DFT results

DD-r2SCANH with spin-orbit coupling run on δ′-SrSiO3 (P21/c) finished: excess of the least direct gap over the band gap by DD-r2SCANH = 0.02 eV
DD-r2SCANH with spin-orbit coupling run on Ag2BeSnTe4 (I-4, #82) finished: excess of the least direct gap over the band gap by DD-r2SCANH = 0.07 eV
DD-r2SCANH with spin-orbit coupling run on Lu2Hf2O7 (C2/m, #12) finished: excess of the least direct gap over the band gap by DD-r2SCANH = 0.20 eV
DD-r2SCANH run on pseudobrookite-type Al2TiO5 finished: excess of the least direct gap over the band gap by DD-r2SCANH = 0.25 eV
DD-r2SCANH with spin-orbit coupling run on Cu3PO4 (P-3m1) finished: excess of the least direct gap over the band gap by DD-r2SCANH = 0.36 eV
DD-r2SCANH with spin-orbit coupling run on CsTaN2 (I-42d, #122) finished: excess of the least direct gap over the band gap by DD-r2SCANH = 0.05 eV
DD-r2SCANH with spin-orbit coupling run on Ca2Ga2GeO7 (P21) finished: excess of the least direct gap over the band gap by DD-r2SCANH = 0.10 eV
DD-r2SCANH with spin-orbit coupling run on Cu2InGaS4 (I-42m) finished: excess of the least direct gap over the band gap by DD-r2SCANH = 0.00 eV
DD-r2SCANH with spin-orbit coupling run on ZrSnO4 (P2/c, #13) finished: excess of the least direct gap over the band gap by DD-r2SCANH = 0.18 eV
DD-r2SCANH run on Sr6HoSc(BO3)6 (R-3, #148) (remark: 4f levels left out) finished: excess of the least direct gap over the band gap by DD-r2SCANH = 0.06 eV
DD-r2SCANH run on ErAsO4 (I41/amd, #141) (remark: 4f levels left out) finished: excess of the least direct gap over the band gap by DD-r2SCANH = 0.00 eV
DD-r2SCANH with spin-orbit coupling run on NaBa4Ga2B8O18Br3 (P42nm, #102) finished: excess of the least direct gap over the band gap by DD-r2SCANH = 0.00 eV
DD-r2SCANH with spin-orbit coupling run on orthorhombic Bi2SiO5 (Cmc21, #36) finished: excess of the least direct gap over the band gap by DD-r2SCANH = 0.07 eV
DD-r2SCANH with spin-orbit coupling run on IrAsSe (P213, #198) finished: excess of the least direct gap over the band gap by DD-r2SCANH = 0.48 eV
DD-r2SCANH with spin-orbit coupling run on monoclinic InGaO3 finished: excess of the least direct gap over the band gap by DD-r2SCANH = 0.06 eV
DD-r2SCANH with spin-orbit coupling run on Bi2(SeO3)2(SeO4) (C2/c, #15) finished: excess of the least direct gap over the band gap by DD-r2SCANH = 0.10 eV
DD-r2SCANH with spin-orbit coupling run on Cs2AgVS4 (Fddd, #70) finished: excess of the least direct gap over the band gap by DD-r2SCANH = 0.19 eV
DD-r2SCANH with spin-orbit coupling run on andalusite-type Al2GeO5 finished: excess of the least direct gap over the band gap by DD-r2SCANH = 0.00 eV
DD-r2SCANH with spin-orbit coupling run on Zn4O3S (I-42m, #121) finished: excess of the least direct gap over the band gap by DD-r2SCANH = 0.00 eV
DD-r2SCANH with spin-orbit coupling run on BaTi6O13 (P-1, #2) finished: excess of the least direct gap over the band gap by DD-r2SCANH = 0.02 eV
DD-r2SCANH with spin-orbit coupling run on MgSnSb2 (I-42d) finished: excess of the least direct gap over the band gap by DD-r2SCANH = 0.00 eV
DD-r2SCANH with spin-orbit coupling run on Ba2HfS4 (I4/mmm, #139) finished: excess of the least direct gap over the band gap by DD-r2SCANH = 0.07 eV